DFT results

crystal & space group & system & functional & result \\
\hline
SbSi3Te6 & P-31m & - & HSE06+D3 & enthalpy of formation -0.07 eV/atom \\
Y$_{2}$Mn$_{3}$Fe(01$\bar{1}$2) slab & R$\bar{3}$m & - & r²SCAN & surface energy γ 1.40 J/m^2 \\
LaB$_{3}$O$_{6}$ & R3 & - & HSEsol & net spin moment 0.00 μB/atom \\
Ca6NbO8 & Cmmm & - & r²SCAN & enthalpy of formation -3.10 eV/atom \\
ordered InSb$_{0.25}$As$_{0.75}$ & P$\bar{4}$3m & - & r2SCAN+rVV10 & enthalpy of formation -0.30 eV/atom \\
Ta$_{2}$V$_{3}$Ge & Cmcm & - & r2SCAN with the coupling to phonons & γ (r2SCAN) 25.49 mJ/(mol K²) \\
RbTiO(NO$_{3}$)$_{3}$ & P2$_{1}$ & - & HSE & theoretical direct gap E$_{g}$^dir 4.45 eV; theoretical energy gap including spin-orbit interaction 4.45 eV \\
Zr2CoGa8 & P4/mmm & - & r²SCAN & compression modulus 112 GPa \\
Co$_{3}$Mn$_{10}$N$_{13}$ & C2/m & - & r²SCAN & enthalpy of formation -0.41 eV/atom \\
BaLa$_{2}$Th(BO$_{3}$)$_{4}$(100) slab & P$\bar{1}$ & - & r²SCAN & E$_{vac}$ − E$_{VBM}$ 5.87 eV \\
Li$_{3}$Pd$_{2}$Tl$_{4}$(01$\bar{1}$1) slab & P$\bar{3}$m1 & - & r²SCAN & electron work function 3.36 eV \\
BiSb & Pmma & - & r2SCAN+rVV10 & enthalpy of formation 0.01 eV/atom \\
Sn$_{3}$W$_{2}$O$_{9}$ & P6$_{3}$/m & - & r²SCAN & G 12 GPa; tensile modulus 31 GPa \\
Be2PtS3 & P-4m2 & temperature: 300 & Boltzmann equation in r2SCAN & mean phonon thermal conductivity at 300 K calculated with the r2SCAN functional 50.4 W/mK; smallest eigenvalue of the κ$_{L}$ tensor at 300 K (r2SCAN-BTE) 13.92 W/mK; ratio of maximum to minimum directional lattice thermal conductivity at 300 K from the Boltzmann transport equation with the r2SCAN functional 4.93; average relative linewidth ⟨Γ/ω⟩ at 300 K from the r2SCAN phonon Boltzmann equation 0.33 %; ratio of coherence conductivity κ$_{c}$ to total lattice thermal conductivity κ$_{L}$ at 300 K (BTE with the r2SCAN functional) 0.20 % \\
LiTa$_{8}$W$_{4}$N$_{16}$ & P4/mmm & - & r²SCAN & net spin moment 0.00 μB/atom \\
Ag$_{2}$MgGeS$_{4}$ & I$\bar{4}$ & - & r²SCAN & ρ 4.09 g/cm^3; energy relative to competing phases 3 meV per atom; crystal binding energy relative to isolated atoms 3.55 eV/atom \\